Computed values

## InAlP2 (space group P-4m2, tetragonal), biaxially strained by +0.8% in the (001) plane
DFT (LDA) results
softest optical mode frequency at q = 0 (negative if unstable): 99.90 1/cm

## Li2SO4 (space group Cmcm)
DFT-PBE results
directionally averaged hole effective mass (harmonic mean): 2.290 m_0